Simulation summary

[DFT (r2SCAN)] LiCl (P6₃mc, #186), (10-10) face, d_slab = 10.2 Å: ionization energy = 7.84 eV
[r2SCAN+D3(BJ)] ZnGa₂S₄ (R-3m, #166), 2D sheet, 1-layer-thick film: cleavage energy = 0.27 J/m2
[PW91] TaAs (I4₁md, #109), (110) face, d_slab = 3.6 Å: work function = 4.31 eV
[rev-vdW-DF2] WMoS₂Te₂ (P-6m2, #187), neutral S-on-W antisite defect (SW), supercell size: 24 atoms: mean outward shift of the defect site's first shell of neighbours = 0.074 Å, largest shift of a host atom = 0.099 Å
[r2SCAN+D4] CdCl2-type CdBr₂ (R-3m, #166), 2D sheet, 2-layer: electron affinity = 3.90 eV
[PET-OMat-S (machine-learned potential)] MgSc₂V₂Cd (Cmmm, #65): bulk modulus = 56 GPa
[DFT-PBEsol] Fe2CoPd (Cmcm), (001) surface, 6.1 Å film: surface energy = 2.17 J/m2
[HSE06@PBE] ZnSnBr₆ (R3, #146): calculated smallest direct gap = 2.988 eV
[PET-OMat-S+D3(BJ) (machine-learned potential)] ε-InSe, neutral H interstitial defect (Hᵢ), biaxially strained by -2% in the (0001) plane, supercell of 32 atoms, indium-rich: formation energy = 0.95 eV
[DFT-PBE] GeSi2O6 (C2), neutral Ge vacancy, 36-atom cell: net spin moment of the cell = 3.999 μB, largest spin moment on one atom = 0.738 μB
[HSEsol] ordered InAs₀.₅Sb₀.₅ (Pmn2₁, #31), (100) face, d_slab = 4.5 Å: ionization energy = 5.44 eV
[DFT-PBE] ordered W₀.₇₅Mo₀.₂₅ (P2₁/m, #11): density of states within about 0.2 eV of the Fermi level = 0.490 states/eV per atom